{"formula": "WMoGe2Si2", "sg": "P4/mmm", "xc": "MACE-MPA-0 (machine-learned potential)", "atomic volume [Å³ per atom]": 14.5}
{"formula": "Pb4 S2 Se1 Te1", "sg": "Pm, #6", "case": "biaxial ε_∥ = +2.25%, (100) plane", "xc": "r²SCAN+rVV10", "remark": "doubtful: the gap is so narrow that the bands may be inverted", "CBM effective mass [mₑ]": 0.40}
{"formula": "As2 Ba1 Pd2", "sg": "P4/mmm, #123", "xc": "LAK", "N(E) within ~0.2 eV of E_F [states/eV per atom]": 0.307}
{"formula": "GaAl3P2As2", "sg": "P3m1", "xc": "r²SCAN+D3(BJ)", "directional harmonic mean hole mass ⟨1/m_h*⟩⁻¹ [mₑ]": 0.284}